When BaClF (P63/mmc) is calculated with r2SCAN0, the calculated VBM–CBM gap is 7.8 eV.
We ran PBE on UB4 (Pmmm) and found that its ρ is 9.16 g/cc, its energy above the convex hull of competing phases is 180 meV atom⁻¹, its cohesive energy E_c is 6.58 eV atom⁻¹ and its DOS at E_F is 0.95 per eV per atom. In experiments on UB4 (ThB4 type, P4/mbm), the density is 9.38 g/cm³ (theoretical (X-ray) density). In experiments on UB4 (tetragonal, P4/mbm), the cohesive energy is 6.36 eV per atom (atomization energy from thermochemical data at 298 K).
We ran PBEsol on MnU2O6 (Immm) and found that its ρ is 9.77 g/cc and its DOS at E_F is 1.04 per eV per atom.
When BaS·6H2O (Pmm2) is calculated with r2SCAN+rVV10, the ΔH_f is -1.2 eV atom⁻¹.
We ran HSE06 on LiVCl3 (P6322) and found that its calculated VBM–CBM gap is 4.4 eV.
We ran r²SCAN on LiLaTc2O6 (R-3) and found that its ρ is 6.25 g/cc, its energy above the convex hull of competing phases is 33 meV atom⁻¹ and its cohesive energy E_c is 5.80 eV atom⁻¹.
When Be3OF4 (P2/m) is calculated with r²SCAN, the magnetic moment per atom is 0.0 Bohr magnetons per atom.
We ran G0W0@r2SCAN (with r2SCAN's spin-orbit coupling added) on NaTlCl2 (R-3m) and found that its calculated G0W0+SOC direct band gap is 5.54 eV and its calculated offset of the smallest direct gap above the band gap in G0W0 with SOC is 0.70 eV.